Computed values

low-density amorphous InGaZnO4 (5.53 g/cm³), O atom (bonded to 1 Ga and 3 Zn; to 1 Ga and 2 Zn without the defect; 2.98 Å from the defect) at interstitial H (charge -1; as a hydroxyl; nearest metals Zn at 2.3 Å, In at 2.6 Å, Zn at 2.9 Å, In at 2.9 Å and Ga at 2.9 Å)
functional: LAK on r²SCAN geometries
remark: such values missed their lab check; a learned potential made the glass; metals trap two of the electrons, and in HSE06 such forms are almost never as stable as charge +1
electric quadrupole coupling constant C_Q of the O-17 nucleus: 2.50 MHz